* GaN(0001) surface with hydrogen adatoms, reaction SiH2Cl2(g) + H* → SiH2Cl* + HCl(g) (exchange with a surface group; the molecule's Cl atom bonds to the surface group's H atom, and the rest of the molecule stays on the surface) at a surface Ga atom, H on three top atoms in four, 1.05 nm² cell: transition-state theory on r2SCAN+rVV10 (remark: not checked against measurements; the products lie above the transition state) common logarithm of the barrier-crossing frequency per free site, in s⁻¹, from the gas at 1 Torr and 700 °C 0.6, common logarithm of the barrier-crossing frequency per free site, in s⁻¹, from the gas at 1 Torr and 900 °C 0.9, common logarithm of the barrier-crossing frequency per free site, in s⁻¹, from the gas at 1 Torr and 1100 °C 1.1, decadic logarithm of the kinetic constant in 1/s for an intermediate crossing the barrier at 700 °C 7.1, decadic logarithm of the kinetic constant in 1/s for an intermediate crossing the barrier at 900 °C 8.0, decadic logarithm of the kinetic constant in 1/s for an intermediate crossing the barrier at 1100 °C 8.7
* organosilicate glass (SiCOH) with CH3/Si = 1/3 (Si$_{30}$C$_{10}$O$_{55}$H$_{30}$ model), reaction Si-O + H2S → Si-SH + H-O of one molecule with one Si-O bond, at the bond with the lowest transition state found: r2SCAN on r2SCAN+rVV10 geometries (remark: barely checked against measurements; the glass is a bond-switching model; probably about 0.2 eV too low, to judge by coupled cluster on molecules) activation barrier ΔE‡ referenced to the molecule's most stable precursor state at the bond 1.65 eV